{"compound": "Ba2Na6SrTe6", "space_group": "R-3, No. 148", "method": "DFT (PBEsol)", "average surface energy γ_avg of the Wulff particle [J/m^2]": 0.24, "area fraction of the dominant facet family in the Wulff shape [%]": 74, "equilibrium morphology flatness": 1.33, "equilibrium crystal shape (ECS) elongation": 1, "particle sphericity from the Wulff construction": 0.84, "formation energy of a 5-nanometer particle [eV atom⁻¹]": -1.166}
{"compound": "NaS6ScZr2", "space_group": "P-31m, No. 162", "method": "r2SCAN+rVV10", "cell volume per atom [A^3/atom]": 23.8}
{"compound": "Li2MgN4Zr2", "space_group": "R-3m, No. 166", "method": "DFT (r2SCAN)", "magnetization M [μB per atom]": 0.00}
{"compound": "GeTe(310)", "space_group": "P213, No. 198", "method": "DFT (r2SCAN)", "surface formation energy [J/m^2]": 0.23}